Calculated properties

Crystal, System, Method, Remark, Result
F elimination from adsorbed SiF2CH3 to adsorbed SiFCH3 on Si-terminated ZrSi2(021) (lattice axes c < a < b), -, RPBE//rev-vdW-DF2, not checked against measurements, ΔE_rxn (species adsorbed separately) 0.08 eV
"amorphous mixed oxide of indium, gallium and zinc in the atomic proportions 1:3:6", "O atom (neighbours Zn at 1.94 Å (which has 3 O), Ga at 1.94 Å (4 O), Ga at 1.97 Å (4 O), Zn at 2.37 Å (4 O); 2.0 Å from the defect) at an O vacancy (charge +2; the missing O was bonded to 2 Ga and 1 Zn; nearest metals Ga at 1.6 Å, Ga at 2.0 Å, Zn at 2.4 Å, Ga at 3.3 Å and Zn at 3.3 Å)", HSE06 ΔSCF on r2SCAN geometries, "not checked against measurements; a learned potential made the glass; includes a lasting rearrangement of the glass; without the cell's charged background, about 0.2 eV higher per unit of positive charge", XPS chemical shift ΔEb of the O 1s level relative to its mean in the defect-free film 1.11 eV